{"compound": "BaF (barium monofluoride)", "space_group": "Fddd", "method": "r2SCAN", "vibrational Helmholtz free energy at 50 K [meV/atom]": 24, "vibrational Helmholtz free energy at 100 K [meV/atom]": 17, "vibrational Helmholtz free energy at 200 K [meV/atom]": -8, "vibrational Helmholtz free energy at 298 K [meV/atom]": -45, "vibrational Helmholtz free energy at 600 K [meV/atom]": -201, "vibrational Helmholtz free energy at 1000 K [meV/atom]": -468}
{"compound": "Pr2Ru2O7", "space_group": "Fd-3m", "method": "r2SCAN", "vibrational Helmholtz free energy at 50 K [meV/atom]": 61, "vibrational Helmholtz free energy at 100 K [meV/atom]": 59, "vibrational Helmholtz free energy at 200 K [meV/atom]": 50, "vibrational Helmholtz free energy at 298 K [meV/atom]": 32, "vibrational Helmholtz free energy at 600 K [meV/atom]": -58, "vibrational Helmholtz free energy at 1000 K [meV/atom]": -234}
{"compound": "TlHoTe₂", "space_group": "R3̄m", "method": "r²SCAN+rVV10", "vibrational Helmholtz free energy at 50 K [meV/atom]": 13, "vibrational Helmholtz free energy at 100 K [meV/atom]": 3, "vibrational Helmholtz free energy at 200 K [meV/atom]": -32, "vibrational Helmholtz free energy at 298 K [meV/atom]": -79, "vibrational Helmholtz free energy at 600 K [meV/atom]": -269, "vibrational Helmholtz free energy at 1000 K [meV/atom]": -580}
{"compound": "Ba₄Te₃S", "space_group": "Pmmm", "method": "r²SCAN+rVV10", "vibrational Helmholtz free energy at 50 K [meV/atom]": 15, "vibrational Helmholtz free energy at 100 K [meV/atom]": 7, "vibrational Helmholtz free energy at 200 K [meV/atom]": -25, "vibrational Helmholtz free energy at 298 K [meV/atom]": -69, "vibrational Helmholtz free energy at 600 K [meV/atom]": -249, "vibrational Helmholtz free energy at 1000 K [meV/atom]": -548}